* EI fragmentation pathway BrCl + e⁻ → Br⁺ + Cl + 2e⁻ (gas phase): ωB97M-V//ωB97X-D3(BJ) (remark: not checked against measurements) E$_{th}$ (thermochemical, 0 K) 13.87 eV
* reaction Ru(PhEt)(chd)* → Ru(chd)* + PhEt* on Ru(0001), PhEt: ethylbenzene, chd: 1,3-cyclohexadiene: optB88-vdW//rev-vdW-DF2 (remark: the same calculation in rev-vdW-DF2 missed its lab check; the path may rise further; only an estimate, as no saddle converged) E$_{TS}$ − E$_{IS}$, with the adsorbed reactant as initial state 1.35 eV, transition-state energy relative to the gas-phase reactant -0.49 eV
* the gas-phase dissociative ionization e⁻ + SiH2ClI → SiH2Cl + I⁺ + 2 e⁻: r2SCAN-D4//ωB97X-D3(BJ) (remark: not checked against measurements) E$_{th}$ (thermochemical, 0 K) 13.45 eV
* amorphous In-Ga-Zn oxide (In:Ga:Zn = 4:1:1), In atom (bonded to 6 O; to 5 O without the defect; 2.76 Å from the defect) at interstitial H (charge -1; as a hydroxyl; nearest metals Ga at 2.4 Å, In at 2.6 Å, In at 2.7 Å, In at 2.8 Å and In at 3.2 Å): LAK on r2SCAN geometries (remark: such values missed their lab check, which had only other elements; a learned potential made the glass; metals trap two of the electrons, and in HSE06 such forms are almost never as stable as charge +1; includes a lasting rearrangement of the glass) ¹¹⁵In NQCC (C_Q) -290 MHz
* gaseous YF3, name: yttrium trifluoride: binary-encounter-Bethe (BEB) theory on Hartree-Fock orbitals with an ωB97M-V threshold (remark: not checked against measurements; Hartree-Fock's electronic state may differ from DFT's) ⟨σ$_{ion}$ v⟩ for Maxwellian electrons at kT_e = 2 eV 2.3e-17 m³/s, ⟨σ$_{ion}$ v⟩ for Maxwellian electrons at kT_e = 3 eV 3.5e-16 m³/s, ⟨σ$_{ion}$ v⟩ for Maxwellian electrons at kT_e = 5 eV 3.7e-15 m³/s, ⟨σ$_{ion}$ v⟩ for Maxwellian electrons at kT_e = 10 eV 2.8e-14 m³/s
* titanium trialuminide (space group I4/mmm), freestanding NW (wire axis ∥ [100], D = 0.46 nm), D022 structure, 4 atoms per repeat, as Al3Ti, 300 K, current along the wire: r2SCAN (remark: not checked against measurements; magnetic here, unlike the bulk, perhaps spuriously; functionals differ widely on its moments; another spin state competes) ballistic conductance at -0.2 eV relative to the Fermi level 1.15 G₀, ballistic conductance at -0.1 eV relative to the Fermi level 0.223 G₀, ballistic conductance at +0.1 eV relative to the Fermi level 0.292 G₀, ballistic conductance at +0.2 eV relative to the Fermi level 0.952 G₀
* Si$_{0.5}$Ge$_{0.5}$(100)-(2×1):H (one H per dimer atom), etch step (*Ge)2(*SiH)GeH + Cl(g) → (*Ge)2(*SiH)Ge• + HCl(g) (Cl• taking H), supercell cross-section 1.22 nm²: HSE06-D3(BJ)//r2SCAN+rVV10 (remark: this method missed its lab check on barriers; a lower path may exist; no saddle was found; one random arrangement of the alloy; semilocal DFT tends to lower or remove radicals' barriers) overall energy barrier (largest increase from any state to a subsequent one, including desorption) 0.26 eV
* Ga DB (As_2O back-bonded) near Al$_{2}$O$_{3}$/GaAs(001) with Ga termination, 0.8 Å into the GaAs from interface 1, the upper cation-terminated (001) face of GaAs against Al2O3, total charge 0, reaction: Ga• + H2O → Ga-OH + H: r2SCAN + harmonic transition-state theory (remark: one path at one site in one model; the released atom ends up bonded, not free; an end point may not be fully relaxed; the products have a lower arrangement; only H's modes are counted, with one too many at the saddle; no tunnelling; not checked against measurements) factor by which the reverse reaction is faster with hydrogen than with deuterium at 125 °C 0.9, factor by which the reverse reaction is faster with hydrogen than with deuterium at 400 °C 0.9
* wurtzite-structure Al$_{0.75}$Sc$_{0.25}$N with 2.08% of its cation sites occupied by In, zero stress, single Al$_{35}$Sc$_{12}$InN$_{48}$ SQS, monodomain state: LDA (remark: the same calculation in r2SCAN+rVV10 missed its lab check) piezoelectric strain constant d$_{33}$ 17.7 pm/V, piezoelectric strain constant d$_{31}$ -6.6 pm/V, piezoelectric strain constant d$_{15}$ -3.1 pm/V, film piezoelectric modulus d33,f under substrate clamping, along c 10.10 pm/V
* single Rh adatom on θ-TaN(0001), with a full layer of NH in the places of the next N, no chemical reaction with the support: RPBE (remark: the same calculation in r2SCAN+rVV10 missed its lab check; an idealized termination) atomic binding energy to the surface, referenced to the atom in vacuum (positive if bound) 0.92 eV
* scission of the Si-N bond of Si(NH$_{2}$)$_{2}$F-NHSiH$_{3}$ (a Si3N4 model cluster) by OH⁻ in aqueous solution, microsolvated by 3 extra waters, 1 mol/L etchant, associative route: LC-ωPBE-D3(BJ)/SMD//B3LYP-D4 (remark: this method missed its lab check) ΔG(separated reactants → reactant complex) at 25 °C 33.8 kJ/mol, free energy of the Si–O bond-forming transition state TS1 relative to the isolated reactants at 25 °C 57.3 kJ/mol, ΔG for forming the first intermediate, an adduct, from the separate reactants at 25 °C 0.5 kJ/mol, Gibbs free energy of the second transition state (H transfer) relative to the separated reactants at 25 °C 32.2 kJ/mol, Gibbs free energy change from the separated reactants to the second intermediate, an adduct, at 25 °C 28.8 kJ/mol, Gibbs free energy of TS3 (Si-N bond cleavage and H transfer) relative to the separated reactants at 25 °C 31.6 kJ/mol
* interstitial hydrogen in amorphous indium gallium zinc oxide (In:Ga:Zn = 4:2:3), charge +1, hydroxyl O bonded to Zn at 1.98 Å and In at 2.17 and 2.58 Å, next O at 1.96 Å from H: r2SCAN (remark: a learned potential made the glass; this method's wavenumbers just missed their lab check) O-H stretching vibration wavenumber without anharmonic correction 3416 1/cm, O–H bond distance 0.982 Å, net atomic charge of H from Bader analysis 0.60 e
* gas-phase reaction [Lu(OH)3]2 → 2 Lu(OH)3: a collision-limit estimate on ωB97M-V//PBE0-D3(BJ) (remark: not checked against measurements) common logarithm of an upper bound on the high-pressure-limit rate constant in s⁻¹ at 200 °C -13.4, common logarithm of an upper bound on the high-pressure-limit rate constant in s⁻¹ at 300 °C -7.8, common logarithm of an upper bound on the high-pressure-limit rate constant in s⁻¹ at 400 °C -3.9
* fourth intermediate in the aqueous cleavage of the Si-Si bond of Si(NH2)3-SiH3 (a cluster model of silicon-rich nitride) by HF, 3 further explicit waters, etchant at 1 mol/L, associative path; at this point: adduct: B3LYP-D4/C-PCM Si–Si_LG distance (LG: leaving group) 2.427 Å
* a-In–Ga–Zn–O with cation ratio In:Ga:Zn = 3:1:1, O atom (bonded to 1 In and 2 Ga; 3.94 Å from the defect) at interstitial H (charge +1; as a hydroxyl; nearest metals In at 2.5 Å, In at 2.8 Å, In at 2.9 Å, In at 3.1 Å and In at 3.1 Å): r2SCAN (remark: such values missed their lab check; a learned potential made the glass) ¹⁷O quadrupolar coupling constant C_Q 5.62 MHz, EFG asymmetry parameter η 0.23
* EtSH adsorbed on bare bixbyite Y2O3(111), coverage 0.52 per nm², reacted: split into C2H5S (on Y) and H (on O), 1 S-H bond opened: r2SCAN+rVV10 (remark: not checked against measurements; other products may be lower) energy change on reactive adsorption of the gas-phase molecule (negative if exothermic) -2.73 eV
* PtAl2 (space group Fm-3m), C trapped at a vacancy of Pt, C next to 8 Al: r2SCAN partial charge on carbon from Bader analysis -2.80 e, QTAIM atomic basin volume of C 22.5 Å^3
* monoclinic HfO$_{2}$($\bar{1}$11) hydroxylated to 2.3 bridged and 2.3 terminal OH groups/nm², surface Hf atom (bonded to 6 O, and to F of the adsorbate; 1.7 Å below the adsorbate-free surface's top heavy atom; Hf-O 2.12 to 2.26 Å, Hf-adsorbate F 1.97 Å; one of 2 alike) beside reacted NF3 (split into FN (on O) and 2 × F (on Hf)), surface coverage 0.76 nm⁻²: r2SCAN on r2SCAN+rVV10 geometries (remark: other products may be lower) ground-state Bader charge of Hf 2.70 e, final-state Bader charge of Hf, including the core-hole charge 2.86 e
* amorphous Si$_{3}$N$_{4}$ with 4.3×10¹⁴ cm⁻² NH$_{2}$ and 4.3×10¹⁴ cm⁻² NH, reaction C2H3O2* + H2 → AcOH + H* at a full inhibitor layer of acetic acid (bound by AcOH + NH2* → C2H3O2* + NH3; 4.3 per nm²), simulation cell cross-section 1.16 nm²: r2SCAN+rVV10 (remark: one patch of a glass that a learned potential made; the slab has a lower form) d$_{TS}$(H–O) of the bond formed in the reaction 1.27 Å, d$_{TS}$(H–Si) of the bond formed in the reaction 1.73 Å, H-H distance at the transition state, for a bond that the reaction breaks 0.95 Å, d$_{TS}$(O–Si) of the bond cleaved in the reaction 1.80 Å, lower bound on the imaginary frequency of the transition state 811 1/cm, zero-point energy correction to the transition-state energy relative to the separated reactants 0.14 eV
* the gas-phase dissociation BH2(OtBu) → BH2 + OtBu: ωB97M-V//ωB97X-D3(BJ) (remark: not checked against measurements) 0 K bond dissociation energy 6.06 eV
* hydrogenated amorphous silicon carbonitride (SiCN:H) with 21% H (modelled as Si46N32C26H28), reaction Si-C + H2O → Si-OH + H-C of one molecule with one Si-C bond, at one 2.08 Å bond picked as typical, with the attacked Si bonded to 1 H, 1 N and 2 C, and the leaving C to 1 H and 3 Si at angles of 93°, 120° and 138° to the bond, in the product: r2SCAN+rVV10 (remark: the glass is a bond-switching model; other bonds change too) distance between the attacked Si and the leaving C 3.57 Å, internuclear distance r between the attacked silicon and the oxygen of the attacking molecule 1.63 Å, distance between the attacking molecule's oxygen and the transferring hydrogen 2.39 Å, separation between the departing carbon and the hydrogen being transferred 1.09 Å
* In adatom on free-standing monolayer 2H-WSe$_{2}$: rev-vdW-DF2 (remark: such values missed their lab check) (+1/0) donor level above the valence band 1.04 eV, (+1/0) donor level below the conduction band 0.56 eV, ε(+1/0) − E$_{vac}$ -4.27 eV, (0/-1) acceptor level above the valence band 1.84 eV, (0/-1) acceptor level below the conduction band -0.24 eV, ε(0/-1) − E$_{vac}$ -3.48 eV
* a-In–Ga–Zn–O with cation ratio In:Ga:Zn = 2:1:1, O atom (bonded to 3 In and 1 Ga; 2.94 Å from the defect) at an O vacancy (charge 0; the missing O was bonded to 2 In and 1 Ga; nearest metals In at 1.6 Å, In at 1.8 Å, In at 2.7 Å, Ga at 2.8 Å and Ga at 3.4 Å): LAK on r2SCAN geometries (remark: such values missed their lab check; a learned potential made the glass) ¹⁷O quadrupolar coupling constant C_Q 3.65 MHz
* Si–O bond-breaking step in the wet etching of SiO$_{2}$ (modeled by the SiF$_{3}$-OSiH$_{3}$ cluster) by aqueous HO$_{2}$⁻ with retention of the etchant's O–O bond, microsolvated by 3 extra waters, 1 mol/L etchant, associative route: ωB97M-V/C-PCM//B3LYP-D4 (remark: this method missed its lab check) ΔG‡ at 25 °C (maximum rise in G from the reactants or any prior on- or off-path minimum) 66.9 kJ/mol, base-10 logarithm of the per-bond Eyring rate in s⁻¹ at 25 °C and an etchant concentration of 1 mol L⁻¹ 1.1
* a-ZrO$_{2}$/a-SiO$_{2}$ stack, O atom (bonded to 3 Zr at 2.04 to 2.13 Å; 5.3 Å into the amorphous ZrO2 from the interface) in a stack: HSE06 ΔSCF (remark: atoms' shifts narrowly missed their lab check; one small model of the interface) O 1s binding energy shift relative to the average inside the amorphous ZrO$_{2}$ 0.28 eV
* Ni2Al3 (space group P-3m1), O trapped at a vacancy of Al, the lowest of the inequivalent Al sites, O next to 3 Al, one Ni atom moved from its own site to a site of Al, including the vacancy's formation, O taken from O2 gas, removed Al referred to the pure element: r2SCAN (remark: not checked against measurements) solution energy without ZPE correction -0.13 eV, heat of solution with zero-point correction -0.11 eV
* H⁻ formation from gaseous GeH(NH$_{2}$)$_{2}$ by electron-induced ion-pair dissociation, leaving Ge(NH$_{2}$)$_{2}$⁺: r2SCAN-D4//ωB97X-D3(BJ) (remark: not checked against measurements) E$_{th}$ (thermochemical, 0 K) 9.12 eV
* the reaction Al(N(CH3)2)2(Cp)* → Al(N(CH3)2)(Cp)* + N(CH3)2* on Al-terminated Al3Ta(110): r2SCAN+rVV10//rev-vdW-DF2 (remark: the same calculation in rev-vdW-DF2 missed its lab check) E$_{TS}$ − E$_{IS}$, with the adsorbed reactant as initial state 0.65 eV, transition-state energy relative to the gas-phase reactant -2.59 eV
* gaseous RuCl4: r2SCAN-D4//PBE0-D3(BJ) (remark: a ground state's spin is unsure) energy of the quintet relative to the singlet -5.1 kJ/mol, E(triplet) − E(singlet) 17.5 kJ/mol
* antipolar Pbca-HfO$_{2}$ with 1.56% O-site vacancies that are not charge-compensated, in-plane lattice fixed to that of the (111)-oriented polar phase under 0% biaxial strain, own lowest-energy orientation, Hf$_{32}$O$_{63}$ supercell: LDA (remark: not checked against measurements) energy difference from the polar Pca2_1 film, E − E$_{film}$(Pca2_1) -18.8 meV per formula unit
* the gas-phase dissociative ionization e⁻ + ZrCl2Br2 → ZrCl2Br + Br⁺ + 2 e⁻: CCSD(T)//ωB97X-D3(BJ) (remark: not checked against measurements) E$_{th}$ (thermochemical, 0 K) 15.87 eV
* cubic dysprosium oxide, As at the O position (As$_{O}$): r2SCAN with HSE06 band edges (remark: this method missed its lab check on levels) zero-phonon energy for hole capture at a centre of charge -1 3.40 eV, relaxation energy for hole capture in charge state -1 0.97 eV, mean phonon energy ħω for hole capture at q = -1 49 meV, Huang–Rhys factor (lower bound) for hole capture in the -1 charge state 19.9, classical hole capture barrier from the configuration coordinate diagram (initial charge -1) 1.53 eV, luminescence band width at room temperature for capture of a hole by the defect with charge -1 0.60 eV